Computed values

Q: What does DFT (PBEsol) give for Li3AlP2 (Ibam)?
A: The heat of formation is -0.68 eV per atom.

Task: estimate the r²SCAN+D4 result for Al2NP (Pmn21).
Answer: heat of formation -0.91 eV per atom

Q: What does GAM give for orthorhombic Ag₂CsCl₃ (Immm)?
A: The heat of formation is -1.11 eV per atom.

Task: estimate the DFT (LDA) result for tetragonal Tl₂Zn₅S₈ (I-4m2) (remark: doubtful: it includes the strain energy of another functional's geometry).
Answer: heat of formation -0.67 eV per atom

Q: What does PET-OMat-S (machine-learned potential) give for orthorhombic NiCoB₂ (Pmn2₁)?
A: The heat of formation is -0.31 eV per atom.

Task: estimate the vdW-DF-cx result for Sc2Te2S (R-3m) (remark: doubtful: it includes the strain energy of another functional's geometry).
Answer: heat of formation -1.49 eV per atom

Q: What does r²SCAN-L give for tetragonal Cu₄Ag₂Ca (I4/mmm) (remark: doubtful: it includes the strain energy of another functional's geometry)?
A: The heat of formation is 0.00 eV per atom.

Q: What does PET-MAD-S 1.6 (machine-learned potential) give for trigonal CSi₅ (P3m1)?
A: The heat of formation is 0.26 eV per atom.

Q: What does r²SCAN+SOC give for tetragonal AlZn₂Mo (P4/mmm)?
A: The heat of formation is -0.11 eV per atom.

Task: estimate the SOGGA result for MoTi3CN (Amm2).
Answer: heat of formation -0.93 eV per atom

Q: What does DFT (r2SCAN) give for tetragonal IrTa (P4/mmm)?
A: The heat of formation is -0.64 eV per atom.

Task: estimate the vdW-DF2 result for MgZn4O5 (I-4m2).
Answer: heat of formation -1.99 eV per atom

Task: estimate the RPA@PBEsol result for cubic Cu₃Nb (Pm-3m) (remark: doubtful: it includes the strain energy of another functional's geometry).
Answer: heat of formation 0.35 eV per atom

Task: estimate the DFT (PBEsol) result for orthorhombic Zn₂Pt₂Rh₂MoNb (C222).
Answer: heat of formation -0.41 eV per atom

Q: What does DFT (PBEsol) give for hexagonal Ag₃Ta (P-6m2)?
A: The heat of formation is 0.15 eV per atom.

Q: What does r²SCAN+D3(BJ) give for monoclinic Sb₄Se₄BrCl₃ (Cm)?
A: The heat of formation is -0.59 eV per atom.

Task: estimate the DFT (r2SCAN) result for tetragonal CdPb₆S₇ (I4/mmm).
Answer: heat of formation -0.69 eV per atom

Task: estimate the DFT (PBEsol) result for tetragonal magnesium indium selenide (P-42m).
Answer: heat of formation -0.71 eV per atom

Q: What does SevenNet-l3i5 (machine-learned potential) give for tetragonal Ni₅SiAs (P4/mmm)?
A: The heat of formation is -0.37 eV per atom.

Q: What does DFT (r2SCAN) give for tetragonal GaInBa₆O₁₀ (I-42m)?
A: The heat of formation is -2.40 eV per atom.

Task: estimate the hybrid DFT (HSE06) result for tetragonal In₄AuAgSc₆ (I4/mmm).
Answer: heat of formation -0.54 eV per atom

Task: estimate the MACE-MPA-0 (machine-learned potential) result for monoclinic PbTl₂I₄ (C2/m).
Answer: heat of formation -0.80 eV per atom

Q: What does DFT (r2SCAN) give for monoclinic Ta₄CO (C2/m)?
A: The heat of formation is -0.88 eV per atom.

Task: estimate the DFT (r2SCAN) result for trigonal B₃AlAsSb₃ (P3m1).
Answer: heat of formation 0.31 eV per atom

Q: What does hybrid DFT (HSE06) give for cubic IrPbRbH₆ (F-43m)?
A: The heat of formation is -0.16 eV per atom.

Task: estimate the hybrid DFT (HSE06) result for tetragonal lanthanum orthotantalate (P4/nbm).
Answer: heat of formation -3.33 eV per atom

Q: What does DFT (LDA) give for CaHgBr2 (R-3m)?
A: The heat of formation is -1.64 eV per atom.

Q: What does DFT (PBEsol) give for monoclinic InAlGa₂As₃Sb (Cm)?
A: The heat of formation is -0.24 eV per atom.

Q: What does DFT (r2SCAN) give for tetragonal ZnCd₂Mg₂S₅ (I-4m2)?
A: The heat of formation is -1.18 eV per atom.

Task: estimate the SevenNet-l3i5 (machine-learned potential) result for monoclinic SnZrTiS₆ (Cm) (remark: doubtful: it includes the strain energy of another functional's geometry).
Answer: heat of formation -1.03 eV per atom

Task: estimate the MACE-MPA-0+D3(BJ) (machine-learned potential) result for monoclinic Be₂CdRbCsO₄ (Cm).
Answer: heat of formation -1.90 eV per atom

Task: estimate the r²SCAN+SOC result for tetragonal Zn₂Ru₂NbHf₃ (I4mm).
Answer: heat of formation -0.40 eV per atom